Computed values

Within MS1, Cd₂SnSiP₄ (100) (I-4) (8.6 Å thin film) (remark: doubtful: it includes the strain energy of another functional's geometry) is found to have a specific surface energy of 0.84 J m⁻². CdHg5Te6 (P1) was studied in r2SCAN, where its lattice constant a equals 4.653 angstrom, its cell parameter along the b axis equals 8.042 angstrom and its c lattice constant equals 12.28 angstrom. A neutral nitrogen vacancy (next to 2 Al and 2 In) in ordered In₀.₄Al₀.₆N (C2) (30-atom host supercell, chemical potentials taken from the elemental phases) was studied in HSE06 (remark: doubtful: it includes the strain energy of another functional's geometry), where its E_form equals 3.67 eV. ordered CrSn₁.₅Si₀.₅ (C2) was studied in PBEsol (remark: not the ground state), where its average distance between Si and its 10 nearest neighbours equals 2.924 angstrom and its average distance between Sn and its 10 nearest neighbours equals 2.950 angstrom.